{"compound": "beta-SiC", "system": "Y at the Si position (Y_Si)", "method": "r²SCAN with HSE06 band edges", "remark": "further charges may be stable", "emission width at 300 K (hole capture at charge -1) [eV]": 0.35}
{"compound": "Lu₃ScO₆", "space_group": "R-3", "system": "Zr at the Sc position (Zr_Sc), 3b (0, 0, 0.5)", "method": "r²SCAN with HSE06 band edges", "remark": "further charges may be stable", "emission width at 300 K (hole capture at charge 0) [eV]": 0.72}